First-principles data

Formula, Space group, Case, Theory, Remark, Result
ordered W0.5Mo0.5S0.5Se1.5, "Cm, #8", "freestanding sheet, layer count 1", LDA, doubtful, ionization potential (IP) 5.7 eV
GaSbTi(100) slab, "Fdd2, #43", film 5.3 angstroms in thickness, MACE-MPA-0 (machine-learned potential), -, E_surf 0.6 J m-2
marcasite FeTe2, Pnnm, "neutral Li interstitial, 24-atom cell", r2SCAN, -, max. displacement of host atoms 0.113 Å
fluorite-type CoSi2, Fm-3m, "neutral Si vacancy, 24-atom cell, Co-rich", PBEsol, -, formation energy 2.0 eV